Computed values

Formula & System & Functional & Remark & Segregation energy relative to the film centre, negative if favourable [eV per Mg] \\
\hline
m-ZrO2 (001) slab in vacuum (P21/c, 6 cation layers) & bare 2×1 supercell of 54 Å² with 1 Mg substituting for Zr and 1 O vacancy, dopants in cation layer 2 from the surface & one-shot HSE06 on r2SCAN+rVV10 orbitals and geometries & the same calculation in r2SCAN+rVV10 missed its lab check; the doped film is only metastable with the dopants in the middle & -0.633 \\